Computed values

Within r2SCAN+D3(BJ)-ATM, the (110) facet of orthorhombic sodium peroxide (NaO) [Cmce, No. 64] (4.3 Å slab) is found to have a surface energy of 0.73 J/m2.
The (110) facet of cubic TiRuIrAl [F-43m, No. 216] (10.7 Å slab) was studied in r2SCAN+SOC, where its surface energy equals 2.82 J/m2.
Within Stillinger-Weber (force field), the (010) facet of monoclinic CdHg2Se3 [Cc, No. 9] (19.5 Å slab) is found to have a surface energy of 0.65 J/m2.
The (010) surface of KCNSe [Pbcm] (10.0 Å film) was studied in r2SCAN meta-GGA, where its surface energy equals 0.20 J/m2.